| Formula | Symmetry | System | Functional | Typical Sb–Sb nearest-neighbor distance [Å] | Typical nearest-neighbor distance from Sb to Si [Å] | Typical nearest-neighbor distance from Sb to Ni [Å] | Typical Si–Si nearest-neighbor distance [Å] | Typical nearest-neighbor distance from Si to Ni [Å] | Typical Ni–Ni nearest-neighbor distance [Å] |
|---|---|---|---|---|---|---|---|---|---|
| NiSi | Pnma | randomly placed Sb atoms on Si sites, 3.1 per 100 lattice sites, or 6% of the Si sites | GGA-PBEsol | 4.59 | 2.80 | 2.42 | 2.66 | 2.27 | 2.62 |